Calculated properties

Formula  Symmetry  System  Theory  Remark  Result
monoclinic ZrO2  P21/c, No. 14  carbon atom occupying an oxygen lattice site paired with a magnesium atom occupying a zirconium lattice site, charge -1, spin 1/2, on the O site with 3 Zr at a mean 2.09 Å, about C1 symmetry, nucleus: Zr with 6 O at 2.05 to 2.29 Å and 1 C at 2.61 Å, 2.61 Å from the atom with the most spin  r2SCAN on HSE06 geometries  this charge is never the stable one; the sign means little, as η is near 1  CQ(⁹¹Zr) -52.7 MHz
ordered Hf0.5Zr0.5O2  Pc, No. 7  sulfur atom occupying an oxygen lattice site, polar orthorhombic phase, Hf and Zr in alternate (001) planes, charge +3, spin 1/2, on the O site with 2 Hf and 1 Zr at a mean 2.11 Å, about C1 symmetry, nucleus: Zr with 7 O at 1.97 to 2.37 Å, 4.38 Å from the atom with the most spin  PBEsol on HSE06 geometries  this charge is never the stable one  CQ(⁹¹Zr) 20.5 MHz; atomic spin population (Voronoi partitioning) 0.012 electrons
zircon (ZrSiO4)  -  yttrium atom occupying a zirconium lattice site paired with an oxygen vacancy defect, charge 0, spin 1/2, about Cs symmetry, nucleus: Zr with 7 O at 2.08 to 2.25 Å, 3.14 Å from the atom with the most spin  r2SCAN on HSE06 geometries  this charge is never the stable one  CQ(⁹¹Zr) -46.5 MHz; atomic spin population (Voronoi partitioning) 0.047 electrons
monoclinic HfO2  P21/c  Zr on Hf's site next to interstitial N, charge +2, spin 1/2, about C1 symmetry, nucleus: Zr with 7 O at 2.07 to 2.29 Å and 1 N at 2.40 Å, part of the defect, 2.4 Å from the atom with the most spin  PBEsol on HSE06 geometries  -  CQ(⁹¹Zr) -17.0 MHz; atomic spin population (Voronoi partitioning) -0.006 electrons